Simulation summary

We ran optB88-vdW//rev-vdW-DF2 on PH3 adsorbed on Ni/Si-terminated NiSi(010) (axes b < a < c) (remark: the same calculation in rev-vdW-DF2 missed its lab check on binding energies) and found that its Gibbs adsorption energy within the harmonic approximation at 200 °C and 10 Pa is 0.17 eV, its Gibbs adsorption energy within the harmonic approximation at 300 °C and 10 Pa is 0.40 eV and its Gibbs adsorption energy within the harmonic approximation at 400 °C and 10 Pa is 0.62 eV.